First-principles data

[r2SCAN+D4] triclinic I5Br2Cl in P1, triclinic: heat of formation = -0.07 eV per atom
[r2SCAN+U] Cs2FeF6 in I4/mmm (remark: the magnetic order is undecided): site magnetic moment (max.) = 3.29 Bohr magnetons, magnetic polarization J = 0.26 T, energy of the lowest non-ferromagnetic order relative to the ferromagnetic state = 0.0 meV per magnetic atom
[DFT (r2SCAN)] monoclinic GaB2AsO6 in C2, monoclinic: magnetization M = 0.00 μB per atom
[DFT-PBE] monoclinic Ca2Mn3O8 in C2/m, monoclinic: magnetization M = 0.00 μB per atom
[r2SCAN+U] orthorhombic AgVF7 in Cmcm, orthorhombic: site magnetic moment (max.) = 0.49 Bohr magnetons, magnetic polarization J = 0.00 T, energy of the lowest non-ferromagnetic order relative to the ferromagnetic state = -32.2 meV per magnetic atom
[BEEF-vdW against the same mixture] MgVS2 in R-3m, compare: mixture: BEEF-vdW decomposition energy ΔE_d (compound minus competing-phase mixture) = 84 meV per atom
[DFT-PBE] monoclinic NaSbO2 in P21/c, monoclinic: density ρ = 3.52 g/cm3, energy relative to competing phases = -14 meV per atom, E_coh = 3.99 eV per atom
[r2SCAN+rVV10] trigonal Ti5Se3S3Cl8 in P3, trigonal: magnetization M = 0.00 μB per atom
[r2SCAN+rVV10] orthorhombic RbKO in Pnma, orthorhombic: density ρ = 3.76 g/cm3, energy relative to competing phases = -5 meV per atom, E_coh = 2.71 eV per atom
[hybrid DFT (HSE06)] cubic Ba2LuRuO6 in Fm-3m, cubic: magnetic polarization J = 0.00 T
[DFT (r2SCAN)] ScVC2 in P-6m2: density ρ = 4.67 g/cm3, E_coh = 6.61 eV per atom, electronic DOS g(E_F) = 0.37 per eV per atom
[hybrid DFT (HSE06)] LiBH4 in I-4: theoretical VBM–CBM gap = 7.26 eV
[DD-r2SCANH with spin-orbit coupling] monoclinic K2Mo3O10 in C2/c, monoclinic: theoretical VBM–CBM gap = 6.47 eV
[DFT-PBE] rhombohedral ordered Cs0.5Rb0.5Br in R-3m, rhombohedral: magnetization M = 0.00 μB per atom
[r2SCAN+rVV10] tetragonal MnHf2Te2 in I4/mmm, tetragonal, nonmagnetic calculation: volume per atom = 22.3 Å³/atom
[DFT (r2SCAN)] rhombohedral CdPdCl6 in R3, rhombohedral: volume per atom = 26.1 Å³/atom
[DFT (r2SCAN)] monoclinic NaVMoO6 in Cm, monoclinic: modulus of rigidity = 36 GPa, modulus of elasticity = 89 GPa
[r2SCAN+rVV10] monoclinic SrY2Te4 in P2/m, monoclinic: density ρ = 5.06 g/cm3, energy relative to competing phases = 17 meV per atom, E_coh = 4.72 eV per atom
[DFT-PBE] orthorhombic PbI2 in Cmmm, orthorhombic: magnetization M = 0.00 μB per atom
[DFT (r2SCAN)] orthorhombic LiBePO4 in Pna21, orthorhombic: density ρ = 2.72 g/cm3, energy relative to competing phases = 35 meV per atom, E_coh = 5.54 eV per atom
[DFT (r2SCAN)] KZnMoF6 in P4/nmm: magnetization M = 0.00 μB per atom
[DFT (r2SCAN)] hexagonal Hf4In3 in P6/mmm, hexagonal: magnetization M = 0.00 μB per atom
[r2SCAN+rVV10] monoclinic Au2O(BO3) in C2/m, monoclinic: density ρ = 6.71 g/cm3, energy relative to competing phases = 152 meV per atom, E_coh = 4.49 eV per atom
[DFT (r2SCAN)] monoclinic Pb2SnIF5 in Cm, monoclinic: volume per atom = 20.1 Å³/atom
[DFT (r2SCAN)] tetragonal Ta9Ni2Os4C5 in I4/mmm, tetragonal: density ρ = 16.40 g/cm3, E_coh = 8.08 eV per atom, electronic DOS g(E_F) = 0.38 per eV per atom
[DFT-PBE] orthorhombic CuTa2O6 in Immm, orthorhombic: site magnetic moment (max.) = 0.58 Bohr magnetons, magnetic polarization J = 0.00 T, energy of the lowest non-ferromagnetic order relative to the ferromagnetic state = -16 meV per magnetic atom
[r2SCAN+U] ScMoO3 in R3c: magnetization M = 0.00 μB per atom
[DFT (r2SCAN)] V3MnB2 in Amm2, no spin: modulus of rigidity = 190 GPa, modulus of elasticity = 463 GPa
[DFT (r2SCAN)] tetragonal Fe2Sc2F13 in P-4, tetragonal: density ρ = 3.09 g/cm3, energy relative to competing phases = 90 meV per atom, E_coh = 4.87 eV per atom
[hybrid DFT (HSE06)] Cs2CaMgCl6 in Fm-3m: theoretical VBM–CBM gap = 6.84 eV
[DFT-PBE] Cd3AsI3 in Cmc21: volume per atom = 39.9 Å³/atom
[DFT (r2SCAN)] cubic LuFe4Sn in F-43m, cubic: density ρ = 9.14 g/cm3, E_coh = 4.46 eV per atom, electronic DOS g(E_F) = 0.70 per eV per atom